crystal, symmetry, case, theory, remark, result
vanadium aluminium carbide(11-20) surface, "R3m, No. 160", 8.6 Å thin film, DFT-r2SCAN, -, mean NN distance 2.128 Å; distance between the top and bottom atomic planes of the slab 7.377 Å; smallest interatomic separation 1.889 Å
Ni2Ge, P63/mmc, "Cr substituting for Ge, 25% Cr", DFT-PBEsol, -, density of states N(E) averaged over approximately E_F ± 0.4 eV 0.807 states/eV per atom; spin polarisation near the Fermi level 16.66 %; net μ_spin per cell 2.99 μB; highest spin moment of any atom 2.120 μB
N3 Sc1 Y2(11-20) surface, "P-3m1, No. 164", 8.4 Å thin film, DFT-PBEsol, -, electron affinity 2.69 eV
Nb1 Pd2 Pt4(110) surface, "C2/m, No. 12", 10.7 Å thin film, HSE12, doubtful: it includes the strain energy of another functional's geometry, surface energy γ 1.97 J/m²
NpO2, Fm-3m, "(110) surface, 7.5 Å film", PBEsol+U, -, total magnetic moment per atom 1.00 μB/atom
Ca3 Cr1 N3(001) surface, "Cmcm, No. 63", 10.0 Å thin film, DFT-r2SCAN, -, calculated direct band gap 0.458 eV
Al1 Co1 Hf1(10-10) surface, "P-62m, No. 189", 17.7 Å thin film, DFT-HSE06, -, work function 4.05 eV
Ag1 Cl2 Cs1(100) surface, "P4/nmm, No. 129", 5.0 Å thin film, DFT-PBEsol, -, electron affinity 2.82 eV
ordered PbSe0.5Te0.5, "Pmmn, No. 59", "Te-site I (I_Te), site fraction 1/8", DFT-PBEsol, -, substitution energy E_sub -0.16 eV
Bi2 Pd4 Sr1(100) surface, "P42/mnm, No. 136", 12.3 Å thin film, optB88-vdW, doubtful: it includes the strain energy of another functional's geometry, surface energy γ 0.69 J/m²
Au5 In1 Sb2, "P21/m, No. 11", "In-site Pb (Pb_In), site fraction 1/4", DFT-PBEsol, -, substitution energy E_sub 0.12 eV
La2 Mg1 O6 V1(11-20) surface, "R-3, No. 148", 5.5 Å thin film, DFT-HSE06, -, ionization energy 5.02 eV